| Compound | Symmetry | System | Functional | Remark | Result |
|---|---|---|---|---|---|
| Sr4In2PN | Amm2, No. 38 | (010) face, 9.8 Å film | PBE | - | nearest-neighbor distance averaged over all atoms 2.762 Å; film thickness measured between the outermost atomic centers 8.754 Å; shortest interatomic distance 2.358 Å |
| ZrTi2N2O | I4mm, No. 107 | (110) face, 8.7 Å film | PBEsol | - | nearest-neighbor distance averaged over all atoms 2.086 Å; film thickness measured between the outermost atomic centers 6.822 Å; shortest interatomic distance 2.004 Å |
| Cu | - | (111)-oriented slab, about 8 Å thick, with Fe for the outermost Cu | PBEsol | - | nearest-neighbor distance averaged over all atoms 2.522 Å; geometric thickness (center to center of the outermost atoms) 6.268 Å; nearest-neighbor distance between a substituted site and the rest of the film 2.547 Å |
| MnP-type PdSi | - | (010) face, 5.2 Å film | PBE | - | nearest-neighbor distance averaged over all atoms 2.407 Å; film thickness measured between the outermost atomic centers 3.153 Å; shortest interatomic distance 2.398 Å |
| Li2AgIn | F-43m, No. 216 | (110) face, 6.9 Å film | PBEsol | - | nearest-neighbor distance averaged over all atoms 2.708 Å; film thickness measured between the outermost atomic centers 4.987 Å; shortest interatomic distance 2.636 Å |
| La3Sc | P63/mmc | (0001) surface, 8.5 Å film | LDA | - | nearest-neighbor distance averaged over all atoms 3.355 Å; film thickness measured between the outermost atomic centers 5.561 Å; shortest interatomic distance 3.176 Å |
| FeAsS | P21/c, No. 14 | (001) face, 5.2 Å film | LDA | doubtful | nearest-neighbor distance averaged over all atoms 2.159 Å; film thickness measured between the outermost atomic centers 3.316 Å; shortest interatomic distance 2.101 Å |
| PbZrS3 | Pnma, No. 62 | (010) face, 5.6 Å film | LDA | - | nearest-neighbor distance averaged over all atoms 2.466 Å; film thickness measured between the outermost atomic centers 5.932 Å; shortest interatomic distance 2.351 Å |
| rocksalt BaTe | Fm-3m, No. 225 | (110) face, 12.3 Å film | PBEsol | - | nearest-neighbor distance averaged over all atoms 3.400 Å; film thickness measured between the outermost atomic centers 9.801 Å; shortest interatomic distance 3.351 Å |
| AlBN2 | - | (010) film, about 10 Å thick (on the ordered crystal's own axes), with In for the outermost Al | PBE | - | nearest-neighbor distance averaged over all atoms 1.690 Å; geometric thickness (center to center of the outermost atoms) 9.190 Å; nearest-neighbor distance between a substituted site and the rest of the film 2.177 Å |
| MgMnN2 | I-42d, No. 122 | (110) face, 8.0 Å film | PBEsol | doubtful | nearest-neighbor distance averaged over all atoms 1.808 Å; film thickness measured between the outermost atomic centers 6.697 Å; shortest interatomic distance 1.648 Å |
| CuPt-ordered GaP0.5As0.5 | R3m, No. 160 | (11-20) face, 6.0 Å film | PBE | - | nearest-neighbor distance averaged over all atoms 2.375 Å; film thickness measured between the outermost atomic centers 4.547 Å; shortest interatomic distance 2.319 Å |
| SrSnS3 | Pnma | (010) surface, 7.7 Å film | PBEsol | - | nearest-neighbor distance averaged over all atoms 2.515 Å; film thickness measured between the outermost atomic centers 6.964 Å; shortest interatomic distance 2.330 Å |
| Sr2Cu6P5 | I4/mmm, No. 139 | (101) face, 4.1 Å film | PBE | - | nearest-neighbor distance averaged over all atoms 2.386 Å; film thickness measured between the outermost atomic centers 3.435 Å; shortest interatomic distance 2.256 Å |
| InGa4AlN6 | Cm, No. 8 | (010) face, 14.7 Å film | r²SCAN | - | nearest-neighbor distance averaged over all atoms 1.913 Å; film thickness measured between the outermost atomic centers 13.36 Å; shortest interatomic distance 1.828 Å |
| beta-TaNO | P21/c, No. 14 | (001) face, 5.1 Å film | PBE | - | nearest-neighbor distance averaged over all atoms 1.928 Å; film thickness measured between the outermost atomic centers 4.540 Å; shortest interatomic distance 1.909 Å |
| PbMgSSe | R3m, No. 160 | (11-20) face, 6.0 Å film | PBEsol | - | nearest-neighbor distance averaged over all atoms 2.580 Å; film thickness measured between the outermost atomic centers 4.294 Å; shortest interatomic distance 2.428 Å |
| PtBi2 | I4/mmm, No. 139 | (100) face, 5.1 Å film | PBEsol | - | nearest-neighbor distance averaged over all atoms 2.851 Å; film thickness measured between the outermost atomic centers 2.996 Å; shortest interatomic distance 2.797 Å |
| GaS | R3m, No. 160 | 2D slab, 4 layers | PBE+D3(BJ) | - | nearest-neighbor distance averaged over all atoms 2.341 Å; geometric thickness (center to center of the outermost atoms) 27.64 Å; mean spacing of neighbouring layers 7.670 Å |
| TiO2 | - | (110) film, about 13 Å thick, with S for the outermost O | LDA | - | nearest-neighbor distance averaged over all atoms 1.931 Å; geometric thickness (center to center of the outermost atoms) 13.67 Å; nearest-neighbor distance between a substituted site and the rest of the film 2.336 Å |
| KMnP | P4/nmm | (100) surface, 3.8 Å film | PBE | not the ground state | nearest-neighbor distance averaged over all atoms 2.548 Å; film thickness measured between the outermost atomic centers 2.905 Å; shortest interatomic distance 2.231 Å |
| ThNi | - | (100)-oriented slab, about 14 Å thick, with Hf for the outermost Th | PBEsol | - | nearest-neighbor distance averaged over all atoms 2.660 Å; geometric thickness (center to center of the outermost atoms) 12.02 Å; nearest-neighbor distance between a substituted site and the rest of the film 2.509 Å |
| BaAg2S2 | P-3m1, No. 164 | (11-20) face, 6.6 Å film | PBE | - | nearest-neighbor distance averaged over all atoms 2.658 Å; film thickness measured between the outermost atomic centers 4.631 Å; shortest interatomic distance 2.542 Å |
| Cs2SnBrCl5 | I4mm, No. 107 | (100) face, 3.7 Å film | PBEsol | - | nearest-neighbor distance averaged over all atoms 2.691 Å; film thickness measured between the outermost atomic centers 3.450 Å; shortest interatomic distance 2.452 Å |